Simulation summary

With HSE06, we obtain for a C dangling bond with three Si back-bonds and added SH near the SiO2 interface on the polar faces of 4H-SiC (depth 1.0 Å in the 4H-SiC, SiO2 on C-face (000-1), interface 2) (remark: one site in one model; the site was built around H, so may be tight; a lower structure may be missing; its depth differs with its charge; not checked against measurements) a passivation reaction energy (negative if exothermic) exchanging atoms with orthorhombic S8 and H2 molecules (Fermi level at mid-gap of 4H-SiC) of 0.39 eV and a reaction energy for defect + H2S → passivated defect + 1/2 H2 (negative if exothermic), Fermi level at midgap of 4H-SiC of 0.81 eV.
With HSE06 on r2SCAN geometries, we obtain for a Zn atom (neighbours O at 1.88, 1.96 and 1.97 Å; nearest metal Zn at 2.87 Å; 2.32 Å from the defect) at an O vacancy with one H 4.1 Å away (charge 0; as H on metal; the missing O was bonded to 1 In, 1 Ga and 1 Zn; the metals nearest to the vacant site are In at 2.2 Å, Zn at 2.3 Å, In at 2.5 Å, Zn at 2.5 Å and Zn at 3.2 Å) in a-InGaZnO4 (cooling rate 3 K/ps) (remark: not checked against measurements; a learned potential made the glass; the structure isn't a minimum in HSE06; it may ionize in a larger cell; the isotropic part lacks core polarization; this form is never the stable one in HSE06) a ⁶⁷Zn isotropic hyperfine parameter A_iso of 46.9 MHz, a zinc-67 principal hyperfine parameter A of smallest magnitude of 44.5 MHz, an intermediate-magnitude ⁶⁷Zn A-tensor principal component of 44.8 MHz and a principal value of A(⁶⁷Zn) with the largest magnitude of 51.4 MHz.
With LDA, we obtain for perovskite BaZrO3 with 1 In for Zr and 1 F for O in 8 formula units (lowest arrangement found, stress-free, space group Pm, pseudocubic axes a ≤ b ≤ c) (remark: not checked against measurements; includes local shifts around the defects) a mean Zr polar displacement ⟨ua⟩ of 0.001 angstrom, an average Zr polar off-centering along b of 0.020 angstrom and an average c-axis polar displacement of zirconium atoms of 0.000 angstrom.
With r2SCAN + one-dimensional multiphonon theory with HSE06 coupling, we obtain for Hf-site Rh in ordered Hf0.5Zr0.5O2 (Pc) (total magnetic moment 1 μB for q = -4 and 0 μB for q = -5, metastable configuration at q = -4) (remark: it has rearranged away from the named sites; one charge is never the lowest (negative U); the repulsion is overstated; such values missed their lab check badly, and real capture can be far faster) an electron capture cross-section σn at 300 K via direct multiphonon emission, defect charge q = -4 before capture of 5.7e-22 cm².